Simulation summary

rubidium tetrafluoroaluminate (Pmmn, No. 59)
functional: r2SCAN meta-GGA
m_e*: 0.50 mₑ

V2RhAl2 (I4/mmm, No. 139)
functional: r2SCAN meta-GGA
volume-normalized absorption cross section of a small nanosphere in water (400–700 nm): 12 μm²/μm³
volume-normalized absorption cross section of a small nanosphere in water (700–1350 nm): 5.9 μm²/μm³

FrSbCl6 (C2/c, No. 15)
functional: r²SCAN+rVV10
n(Sb 5s) per atom summed over filled states: 1.3
occupied Sb 5s band centre relative to the VBM: -9.99 eV
n(Sb 5p) per atom summed over filled states: 2.2
n(Cl 3p) per atom summed over filled states: 5.4
occupied Cl 3p band centre relative to the VBM: -1.32 eV

LaTaGe3 (P63/mmc, No. 194)
functional: r2SCAN meta-GGA
ε_2^inter(3 eV): 24
ε_2^inter(5 eV): 12

Sc3CBi (Cmcm, No. 63)
functional: r2SCAN meta-GGA
computed VBM–CBM gap: 0.00 eV

Eu7H12Cl2 (P-6, No. 174)
functional: r2SCAN meta-GGA
computed VBM–CBM gap: 0.70 eV

VCoRh (Cm, No. 8)
functional: r2SCAN meta-GGA
density of states at the Fermi energy: 0.67 per eV per atom

Cs3MnF6 (I4/mmm, No. 139)
functional: r²SCAN+U
density of states effective mass for electrons: 4.6 mₑ
N_C (300 K): 2.5e+20 cm^-3
CB1–CB2 separation within the CBM spin channel: 2.92 eV
spin splitting between the conduction band edges: 2.01 eV
hole mass: 2.8 mₑ
hole density-of-states effective mass: 5.9 mₑ